First-principles data

formula, space group, functional, K_0 [GPa], expt.
S, R-3, r2SCAN+D4, 12, S (Fddd): bulk modulus 7.61 GPa (298 K)
Zr4Ta17Mn16, I4/mmm, r2SCAN, 183, -
FeRu2, Cmcm, r2SCAN, 254, -
Ni5SbS2, I4/mmm, r2SCAN, 40, -
Ti2TcO6, Pnnm, r2SCAN, 238, -
Al10Ge2O19, Cmc21, r2SCAN, 157, -
NaYAu2As2, Pnnm, r2SCAN+rVV10, 75, -
CaIn2, P63/mmc, r2SCAN, 45, -
Y2SnSe4, R-3m, r2SCAN+rVV10, 34, -
BaMnCu2Ge, P4/nmm, r2SCAN, 63, -
Li2LaFe4As4, I4/mmm, r2SCAN, 68, -
BaSi(PO4)2, C2/m, r2SCAN, 90, -
MgMn7H6, Fm-3m, r2SCAN, 95, -
KSr2Ni2O6, P1, r2SCAN+U, 105, -
Sr2N2Se, I41/amd, r2SCAN, 54, -
NaCl-type ScAs, -, r2SCAN, 92, -